{"compound": "β-Ga2O3", "space_group": "C2/m", "system": "Fe_Ga, oct. Ga site, charge state 0, 2S = 5", "method": "r2SCAN", "distance from Fe to O (the 5th to 6th nearest O) [Å]": 2.14, "stretching force constant between Fe and O (the 5th to 6th nearest O) [eV/Å²]": 1.0}
{"compound": "monoclinic HfO2", "space_group": "P2_1/c", "system": "Fe_Hf, q = -1, spin state 2S = 5", "method": "r2SCAN", "distance from Fe to O (the 5th nearest O) [Å]": 2.21, "stretching force constant between Fe and O (the 5th nearest O) [eV/Å²]": -0.8, "distance from Fe to O (the 6th nearest O) [Å]": 2.29, "stretching force constant between Fe and O (the 6th nearest O) [eV/Å²]": -2.0, "distance from Fe to O (the 7th nearest O) [Å]": 2.41, "stretching force constant between Fe and O (the 7th nearest O) [eV/Å²]": -2.2}